Calculated properties

1. Y2RuIrGa2 [No. 31]: DFT (PBE) average volume per atom 19 Å³/atom